[r2SCAN] Ru in P63/mmc, interstitial Ar, most stable site, Ar next to 4 Ru: net Bader charge of argon = -0.27 e, volume of the Ar atom's Bader basin = 10.7 Å^3
[r2SCAN with a full core hole] amorphous In-Ga-Zn oxide (In:Ga:Zn = 4:2:3), O atom (of those within 4 Å) whose 1s level changes most at an O vacancy (charge 0) (remark: such values missed their lab check; a learned potential made the glass; some sites may ionize in a larger cell; some sites include a lasting rearrangement of the glass): variability (1 SD) of the shift in the intensity-weighted mean energy of the O K-edge absorption across 23 sites = 0.18 eV, shift of the O K-edge absorption centroid relative to the same atom without the defect, mean over the 3 sites bonded to 2 In, 1 Ga and 1 Zn = -0.09 eV, O K-edge absorption centroid shift relative to the same atom without the defect, averaged over the 4 sites coordinated by 3 In and 1 Zn = -0.06 eV, shift of the O K-edge absorption centroid relative to the same atom without the defect, mean over the 4 sites bonded to 1 In, 1 Ga and 1 Zn = 0.17 eV
[HSE06] zinc-blende GaAs in F-43m, Si on As's site next to Zn on Ga's site, charge -1, spin 1/2, about C3v symmetry, nucleus: Ga with 1 Si at 2.38 Å and 3 As at 2.46 to 2.49 Å, 2.38 Å from the atom with the most spin, mean of 3 alike (remark: the isotropic part lacks core polarization): ⁶⁹Ga isotropic hyperfine coupling = -15.8 MHz, Ga-69 dipolar hyperfine constant A_dip (A∥ = A_iso + 2A_dip) = 4.07 MHz
[harmonic transition-state theory on RPBE//rev-vdW-DF2] the reaction Si2H6* → 2 SiH3* on Mo(110) precovered with 1.7 (CH3)3CN per nm², 1.75 nm² cell (remark: an adsorbed state may be short-lived; the path may rise further; only an estimate, as no saddle converged; further bonds break past the saddle): log10 of the site-normalized backward rate constant in s⁻¹ at unit coverages, 300 °C = -28.0
[r2SCAN] a-In2O3, In atom (with a share of the trapped electrons; neighbours O at 2.15, 2.20, 2.22, 2.32 and 2.48 Å; nearest metal In at 2.82 Å; 3.98 Å from the defect) at interstitial H (charge -1; as a hydroxyl; nearest metals In at 2.5 Å, In at 2.6 Å, In at 2.7 Å, In at 2.8 Å and In at 2.9 Å) (remark: such values missed their lab check, which had only other elements; a learned potential made the glass; it may ionize in a larger cell; metals trap two of the electrons, and in HSE06 such forms are almost never as stable as charge +1; includes a lasting rearrangement of the glass): indium-115 quadrupolar coupling C_Q = 296 MHz, quadrupolar asymmetry = 0.75
[G0W0@ωB97X-D3(BJ)//ωB97X-D3(BJ)] gaseous InMeEt, name: ethyl(methyl)indium (remark: not checked against measurements): binding energy of occupied level 1 counted down from the HOMO, degenerate levels counted once = 6.8 eV, binding energy of occupied level 2 counted down from the HOMO, degenerate levels counted once = 8.6 eV, binding energy of occupied level 3 counted down from the HOMO, degenerate levels counted once = 9.2 eV, binding energy of occupied level 4 counted down from the HOMO, degenerate levels counted once = 11.7 eV, binding energy of occupied level 5 counted down from the HOMO, degenerate levels counted once = 12.3 eV, binding energy of occupied level 6 counted down from the HOMO, degenerate levels counted once = 12.5 eV
[r2SCAN] tetragonal silica in No. 92, (101) face, α-cristobalite structure, 16.1 Å slab, relaxed in the 1×1 cell, cut between atomic planes 0.43 Å apart, with O outermost on both sides, for the O atom 1.16 Å below the outermost atom (remark: may depend on the slab's thickness; the slab may have begun to change phase, so it may depend on the thickness; the clean faces are a reconstruction, which may need heat to form): atomic displacement along the outward surface normal from the bulk-truncated position = 0.47 angstrom, in-plane displacement from the bulk position = 1.23 angstrom, Bader effective charge Q = -1.62 e, shortest O-Si interatomic distance = 1.615 angstrom
[r2SCAN+rVV10] wurtzite-type GaN with beryllium substituted on 16.7% and hafnium on 16.7% of the cation sites, zero pressure, one Ga32Be8Hf8N48 SQS: mean Ga charge state from Bader partitioning, positive for electron loss = 1.64 e, mean Be charge state from Bader partitioning, positive for electron loss = 1.73 e, mean Hf charge state from Bader partitioning, positive for electron loss = 2.33 e, mean N charge state from Bader partitioning, positive for electron loss = -1.77 e
[RPBE ΔSCF on r2SCAN+rVV10 geometries] Ta(110) (clean surface), C atom (bonded to 2 O and C, and to Ta of the surface) of intact adsorbed acetic acid, surface coverage 0.81 nm⁻² (remark: not checked against measurements; at best metastable, as a reacted form is lower): EB(C 1s) + Φ(adsorbate-free surface) − EB(C 1s, C bonded to 2 O and C in AcOH gas) = -3.25 eV
[r2SCAN-D4/SMD//B3LYP-D4] the aqueous cleavage of the Si-O bond of Si(OH)3-OAs(OH)2 (a cluster model of arsenic-doped oxide) by HF2⁻ with NH4⁺, 3 further explicit waters, etchant at 1 mol/L, its parts already together, associative path (remark: this method missed its lab check; in ωB97M-V/SMD it lies below a neighboring minimum, so is no barrier from that side): ΔG(TS3, Si–O cleavage) vs. separated reactants at 25 °C = 23.3 kJ mol⁻¹
[optB86b-vdW on r2SCAN geometries] orthorhombic molybdenum mononitride in No. 62, Fe_i migration, lattice constants b < c < a (remark: not checked against measurements; the perfect host can distort, which makes this less sure): energy barrier for migration parallel to [010] = 3.85 eV, upper-bound activation energy for migration in three dimensions = 4.30 eV, solution energy at the highest saddle point, relative to bulk Fe = 7.12 eV
[HSE06] 2H-aluminum nitride, (Mg_Al–V_Al) defect complex, charge -1, spin 3/2, about Cs symmetry, nucleus: N with 3 Al at 1.84 Å, 3.23 Å from the atom with the most spin: l = 1 component of the spin population in the atom's PAW sphere = 0.239 electrons